Calculated properties

According to DFT (r2SCAN), intermetallic SrPtAl11 in C2/m has an interband imaginary permittivity ε″ at 3 eV of 14 and an interband imaginary permittivity ε″ at 5 eV of 4.0.